Simulation summary

## InGaSSe (space group Cm), sheet, 1 layer
rev-vdW-DF2 results
hole mass (harmonic mean over directions): 0.743 m_e

## RaAs2O6 (space group P-31m)
DFT (r2SCAN) results
hole mass (harmonic mean over directions): 2.234 m_e

## H4Hg2N2BrCl (space group Pmm2)
DFT (LDA) results
remark: doubtful
hole mass (harmonic mean over directions): 0.781 m_e

## KFr3Br4 (space group Cmmm)
DFT (r2SCAN) results
remark: doubtful
hole mass (harmonic mean over directions): 1.436 m_e

## CdCl2 (space group R-3m), 2D sheet, 1 layer
GLLB-SC results
hole mass (harmonic mean over directions): 1.230 m_e

## WMoS2Te2 (space group Pm)
r2SCAN+rVV10 results
hole mass (harmonic mean over directions): 0.883 m_e
median energy of the optical transitions: 3.666 eV

## SnCu2Cl6 (space group R-3), 2D sheet, 2 layers
r2SCAN+rVV10 results
hole mass (harmonic mean over directions): 2.155 m_e

## InSbS (space group C2/m)
DFT (LDA) results
hole mass (harmonic mean over directions): 0.541 m_e
shear modulus (Hill average): 11.06 GPa
Young's modulus (Hill average): 28.16 GPa
Poisson's ratio (Hill average): 0.273